aniline adsorbed on bare β-Si3N4(10-10) (coverage 0.76 per nm², intact) was studied in r2SCAN+rVV10 (remark: not checked against measurements; at best metastable, as a reacted form is lower in r2SCAN+rVV10; a bond of the surface opens), where its E_ads (negative for stable adsorption) equals -2.60 eV.